Simulation summary

FeO6RuSr2 (C2/m) | r²SCAN+U shifted to the HSE06 gap | refractive index at 589 nm for light polarized at 27° to a 2.69 | n at 589 nm along the indicatrix axis 43° from the crystallographic c axis 2.69 | refractive index for 589 nm light polarised at an angle of 33° to the b-axis 2.80
C28H40B2N8Ni (P-1) | r²SCAN+rVV10 shifted to the HSE06 gap | refractive index at 589 nm for light polarized at 45° to a 1.62 | refractive index for 589 nm light polarised at an angle of 37° to the b-axis 1.69 | n at 589 nm along the indicatrix axis 47° from the crystallographic c axis 1.74
C20H10N4O4 (Cmce) | r²SCAN+rVV10 shifted to the HSE06 gap | n (E ∥ a, λ = 589 nm) 2.09 | index of refraction along b at a wavelength of 589 nm 1.99 | refractive index nc at 589 nm 1.67
CuFeI4 (I-4) | r²SCAN+U+rVV10 shifted to the HSE06 gap | refractive index for 589 nm light polarised normal to the c axis 3.01 | refractive index nc at 589 nm 4.39
CrLi3N3Sr (R-3) | r²SCAN shifted to the HSE06 gap | refractive index for 589 nm light polarised normal to the c axis 2.95 | refractive index nc at 589 nm 5.00
Ag2O7Se2 (P-1) | r²SCAN shifted to the HSE06 gap | n at 589 nm along the indicatrix axis 50° from the crystallographic c axis 1.97 | refractive index for 589 nm light polarised at an angle of 25° to the b-axis 1.98 | refractive index (589 nm, nearly ⊥ bc plane) 1.99
CoF6MgZn (P-31c) | r²SCAN+U shifted to the HSE06 gap | refractive index for 589 nm light polarised normal to the c axis 1.51 | refractive index nc at 589 nm 1.48
MgN8Na4Np3 (R-3m) | r²SCAN shifted to the HSE06 gap | refractive index for 589 nm light polarised normal to the c axis 3.02 | refractive index nc at 589 nm 2.32